Calculated properties

| compound | symmetry | case | theory | remark | result |
|---|---|---|---|---|---|
| tetragonal germania | - | silicon at the oxygen position | r²SCAN | - | d$_{min}$(Si–O), q = +4 1.73 Å; off-centre displacement of the Si atom at charge +4 1.46 Å; d$_{min}$(Si–O), q = +2 1.75 Å; off-centre displacement of the Si atom at charge +2 1.34 Å |
| alpha-tellurium dioxide | - | silicon at the tellurium position | HSE | - | d$_{min}$(Si–O), q = 0 1.61 Å; off-centre displacement of the Si atom at charge 0 0.53 Å; d$_{min}$(Si–O), q = -2 1.54 Å; off-centre displacement of the Si atom at charge -2 0.51 Å |
| Zn2SnO4 | P4122 | Si on Zn's site, on the 4c site with 4 O neighbours at a mean 1.99 Å | DD-RSH-CAM | - | d$_{min}$(Si–O), q = +2 1.65 Å; off-centre displacement of the Si atom at charge +2 0.03 Å |
| hafnia | Pca2$_{1}$, orthorhombic | silicon at the hafnium position | r²SCAN | - | d$_{min}$(Si–O), q = 0 1.77 Å; off-centre displacement of the Si atom at charge 0 0.27 Å; d$_{min}$(Si–O), q = -1 1.70 Å; off-centre displacement of the Si atom at charge -1 0.57 Å; d$_{min}$(Si–O), q = -2 1.76 Å; off-centre displacement of the Si atom at charge -2 0.49 Å |
| B-tantala | - | silicon at the oxygen position, Wyckoff position 4e, coordinated by 2 Ta at 1.91 Å on average | DD-RSH-CAM | - | d$_{min}$(Si–O), q = -2 1.75 Å; off-centre displacement of the Si atom at charge -2 1.47 Å |
| Dy2O3 | Ia-3 | Si on O's site | HSE | this charge state isn't settled | d$_{min}$(Si–O), q = +3 1.67 Å; off-centre displacement of the Si atom at charge +3 2.45 Å; d$_{min}$(Si–O), q = 0 1.81 Å; off-centre displacement of the Si atom at charge 0 1.45 Å; d$_{min}$(Si–Dy), q = -2 2.52 Å; off-centre displacement of the Si atom at charge -2 0.87 Å |
| ferroelectric lithium tantalate | - | silicon at the lithium position | r²SCAN | this charge state isn't settled | d$_{min}$(Si–O), q = +2 1.78 Å; off-centre displacement of the Si atom at charge +2 0.28 Å |
| hexagonal lanthana | - | silicon at the lanthanum position | r²SCAN | - | d$_{min}$(Si–O), q = +1 1.64 Å; off-centre displacement of the Si atom at charge +1 0.88 Å; d$_{min}$(Si–O), q = -1 1.73 Å; off-centre displacement of the Si atom at charge -1 0.91 Å |
| ceria (cerium dioxide) | Fm-3m, cubic | interstitial silicon | DD-RSH-CAM | this charge state isn't settled | d$_{min}$(Si–O), q = +4 1.63 Å; d$_{min}$(Si–O), q = +3 1.63 Å; d$_{min}$(Si–O), q = +2 1.60 Å |
| ordered Hf$_{0.5}$Zr$_{0.5}$O$_{2}$ | Cmmm, orthorhombic | silicon at the zirconium position | DD-RSH-CAM | this charge state isn't settled | d$_{min}$(Si–O), q = +4 1.59 Å; off-centre displacement of the Si atom at charge +4 0.80 Å; d$_{min}$(Si–O), q = +1 1.77 Å; off-centre displacement of the Si atom at charge +1 0.19 Å; d$_{min}$(Si–O), q = 0 1.84 Å; off-centre displacement of the Si atom at charge 0 0.01 Å |
| cubic STO | Pm-3m, cubic | interstitial silicon | DD-RSH-CAM | - | d$_{min}$(Si–O), q = +4 1.59 Å |
| cubic Sc2O3 | Ia-3 | Si on Sc's site, on the 24d site with 6 O neighbours at a mean 2.12 Å | DD-RSH-CAM | - | d$_{min}$(Si–O), q = +1 1.67 Å; off-centre displacement of the Si atom at charge +1 0.30 Å; d$_{min}$(Si–O), q = -1 1.66 Å; off-centre displacement of the Si atom at charge -1 1.28 Å |
| cubic Y2O3 | Ia-3 | Si on Y's site, on the 24d site with 6 O neighbours at a mean 2.28 Å | DD-RSH-CAM | this charge state isn't settled | d$_{min}$(Si–O), q = +1 1.67 Å; off-centre displacement of the Si atom at charge +1 0.36 Å; d$_{min}$(Si–O), q = 0 1.64 Å; off-centre displacement of the Si atom at charge 0 0.40 Å; d$_{min}$(Si–O), q = -2 1.69 Å; off-centre displacement of the Si atom at charge -2 1.12 Å |
| tetragonal BaTiO3 | P4mm | Si on Ti's site | r²SCAN | the perfect host is probably unstable at 0 K | d$_{min}$(Si–O), q = +2 1.65 Å; off-centre displacement of the Si atom at charge +2 0.47 Å; d$_{min}$(Si–O), q = +1 1.70 Å; off-centre displacement of the Si atom at charge +1 0.27 Å; d$_{min}$(Si–O), q = 0 1.67 Å; off-centre displacement of the Si atom at charge 0 0.41 Å |
| YAG (Y3Al5O12) | Ia-3d | interstitial Si | r²SCAN | - | d$_{min}$(Si–O), q = +4 1.59 Å; d$_{min}$(Si–O), q = +2 1.65 Å; d$_{min}$(Si–O), q = 0 1.70 Å |